First-principles data

compound; symmetry; system; functional; remark; result
Cu1 Ni1 Y1 Zn1; R3m, no. 160; Ni_Y^{0} center, 32-atom supercell; PBEsol; -; density of states N(E) averaged over approximately E_F ± 0.4 eV 0.589 states/eV per atom
Al1 Fe1 Hf1 Rh1; -; (110)-cut slab, approx. thickness 9 Å, Ga instead of the outermost Al; HSE06; -; theoretical VBM–CBM gap 0.00 eV
As1 Ga4 In2 Sb5; P3m1, no. 156; Bi_Sb center (site 3 of 5), site fraction 1/15; r2SCAN; -; "a-axis lattice constant 4.371 Å; unit cell dimension c 21.77 Å; doped-site bond distance d_avg, averaged over the 4 nearest neighbours 2.801 Å; change in cell volume per atom 0.456 %"
Ca2 Rh3 Zn1; R-3m, no. 166; Li_Zn center, site fraction 1/4; vdW-DF3-opt2; doubtful: it includes the strain energy of another functional's geometry; substitution energy E_sub 0.87 eV
Ca1 F6 In1 V1; P312, no. 149; Vac_F^{0} center, 27-atom supercell; PBEsol; -; "net spin magnetic moment per cell 7 Bohr magnetons; largest local spin magnetic moment μ_spin 1.893 Bohr magnetons"
MgLa2SiO6; I4/m; -; optPBE-vdW; -; theoretical VBM–CBM gap 3.68 eV
hafnium monosilicide; Fm-3m, no. 225; -; PBEsol; -; K_0 128 GPa
Cs2TlSb; P21/m; -; PBEsol; -; "Hill-averaged shear modulus G_H 5.07 GPa; isotropic Young's modulus in the Voigt–Reuss–Hill (VRH) scheme 13.28 GPa; Poisson's ratio (Voigt–Reuss–Hill average) 0.310; polycrystalline longitudinal sound velocity 1.884 km/s; polycrystalline transverse sound velocity 0.990 km/s"
Y9Al3N2; P-3m1; -; r2SCAN+SOC; -; density of states N(E) averaged over approximately E_F ± 0.4 eV 0.677 states/eV per atom
In4 Mg4 Sn1; I4/mmm, no. 139; In_Mg^{0} center, 27-atom supercell, referenced to the pure elements; r2SCAN+rVV10; -; E_f 0.24 eV
Ge2 Mo1 Si4 W2; I4mm, no. 107; -; PBEsol; -; "density of states N(E) averaged over approximately E_F ± 0.2 eV 0.126 states/eV per atom; Hill-averaged shear modulus G_H 181.4 GPa; isotropic Young's modulus in the Voigt–Reuss–Hill (VRH) scheme 424.2 GPa; elastic constant C11 406.2 GPa; elastic constant C12 120.4 GPa; elastic constant C13 97.15 GPa"
Ru5 V3; Pbam, no. 55; Fe_V center (8-fold site), site fraction 1/12; PBEsol; -; "density of states N(E) averaged over approximately E_F ± 0.4 eV 0.652 states/eV per atom; spin polarization near E_F 3.00 %; net spin magnetic moment per cell 3.289 Bohr magnetons; largest local spin magnetic moment μ_spin 2.508 Bohr magnetons"
Y3GeC; Pm-3m; -; mBEEF; -; density of states N(E) averaged over approximately E_F ± 0.4 eV 0.422 states/eV per atom
Al3 As5 Ga1 In3 P2; Cm, no. 8; -; r2SCAN+D3(BJ)-ATM; -; theoretical VBM–CBM gap 1.48 eV
L12 TaRh3; Pm-3m, no. 221; Pt_Ta center, site fraction 1/8; r2SCAN; -; density of states N(E) averaged over approximately E_F ± 0.4 eV 0.748 states/eV per atom
Ag2 Pd1 Y3; P4/mmm, no. 123; Pt_Pd center, site fraction 1/4; vdW-DF-C09; -; density of states N(E) averaged over approximately E_F ± 0.4 eV 0.774 states/eV per atom
Ni8 P1; I4/mmm, no. 139; -; HSE06; doubtful: it includes the strain energy of another functional's geometry; formation energy -0.14 eV atom⁻¹
Ba7 Ir2 S12 Sr1; R32, no. 155; -; r2SCAN; -; mixing energy relative to Ba4IrS6 and Sr4IrS6 in the R-3c structure -12.92 meV/atom
Co2 Fe1 Pt1; -; (100)-cut slab, thickness t ≈ 7 Å; PBEsol; -; net spin moment 1.69 μB per atom
B4 Zr3; Immm, no. 71; V_Zr^{0} center (12-fold site), 35-atom supercell; r2SCAN; -; "mean radial displacement of the defect's first coordination shell (positive outward) 0.015 Å; largest displacement of a host atom 0.071 Å"
Ba1 In9 Ir2; P6/mmm, no. 191; -; HSE06; -; density of states N(E) averaged over approximately E_F ± 0.4 eV 0.175 states/eV per atom
Br2 Cl1 Rb1; P-1, no. 2; Se_Br center (4-fold site), site fraction 1/12; PBEsol+D3(BJ); -; "net spin magnetic moment per cell 1 Bohr magnetons; largest local spin magnetic moment μ_spin 0.302 Bohr magnetons"
MgZnAg4Si2S8; Amm2; -; PET-MAD-S 1.6 (machine-learned potential); -; "Hill-averaged shear modulus G_H 18.95 GPa; isotropic Young's modulus in the Voigt–Reuss–Hill (VRH) scheme 51.54 GPa; max. Γ phonon freq. (computed cell) 501.0 cm⁻¹; mixing energy relative to MgAg2SiS4 and ZnAg2SiS4 in the I-42m structure 2.623 meV/atom; Poisson's ratio (Voigt–Reuss–Hill average) 0.360; polycrystalline longitudinal sound velocity 4.605 km/s"
Sc2Cu2In; P4/mbm; (101) surface, 12.3 Å film; r2SCAN; -; "average nearest-neighbor distance 2.606 Å; slab thickness between the outermost nuclei 11.57 Å; minimum interatomic distance 2.427 Å"
Cs2MoF6; P-3m1; K substituting for Cs, 1 in 6; r2SCAN; doubtful: the cells may differ in a second way, such as a distortion that only some of them made, so their differences needn't come from the stated change; substitution energy E_sub 0.19 eV
Al1 Y2; Pnma, no. 62; -; HSE06; -; density of states N(E) averaged over approximately E_F ± 0.4 eV 0.689 states/eV per atom
Pb2 Se3 Tl2; C2/m, no. 12; -; GAM; -; directionally averaged hole effective mass (harmonic mean) 0.210 m₀
vanadium(III) chloride; C2/m, no. 12; -; HSE06+D3(BJ); -; largest local spin magnetic moment μ_spin 1.839 Bohr magnetons
samarium oxybromide; P4/nmm, no. 129; -; PBEsol+SOC; -; theoretical VBM–CBM gap 0.00 eV
GeSi2; P63/mmc; Mg substituting for Si (next to 4 Si), 1 in 24; HSE12; doubtful: the moment doesn't fit the electron count, so bands are partly filled on this k-mesh; "theoretical energy gap between occupied and unoccupied states 0.000 eV; net spin magnetic moment per cell 1 Bohr magnetons; largest local spin magnetic moment μ_spin 0.085 Bohr magnetons"
cesium plutonyl chloride; C2/m, no. 12; (0 0 1)-oriented surface, thickness t = 11.8 Å; vdW-DF2; -; largest local spin magnetic moment μ_spin 2.181 Bohr magnetons
Al2PSb; I-42d; -; HSE12; -; theoretical VBM–CBM gap 2.01 eV